Simulation summary

formula  space group  theory  ΔEf [eV atom⁻¹]
LaScC₂  No. 6  r²SCAN+rVV10  -0.4